First-principles data

## self-supporting (011)-cut sheet of orthorhombic HfO2 (polar space group Pmn2_1, No. 31) made up of 4 layers of cations, indexed using lattice constants 3.4 × 5.1 × 3.8 Å, uncoated, each face named for its polarity prior to relaxation
r²SCAN+rVV10 results
remark: not checked against measurements; the film left that phase as it relaxed, and what it became depends on the search
average bond length in cation layer 1 from the positive polar surface: 2.106 angstrom
average bond length in cation layer 2 from the positive polar surface: 2.121 angstrom
average bond length in cation layer 3 from the positive polar surface: 2.121 angstrom
average bond length in cation layer 4 from the positive polar surface: 2.106 angstrom

## freestanding ZrO2 membrane with (110) faces and 6 cation layers, derived from the tetragonal P42/nmc polymorph, indices based on a 3.6 × 3.6 × 5.2 Å unit cell, 2×1 supercell, no adsorbates, symmetry imposed
r²SCAN+rVV10 results
remark: not checked against measurements; keeps its phase only while its symmetry is held
mean metal–ligand bond distance ⟨d⟩ in metal layer 1 numbered from the surface and averaged over the two faces: 2.083 angstrom
mean metal–ligand bond distance ⟨d⟩ in metal layer 2 numbered from the surface and averaged over the two faces: 2.137 angstrom
mean metal–ligand bond distance ⟨d⟩ in metal layer 3 numbered from the surface and averaged over the two faces: 2.152 angstrom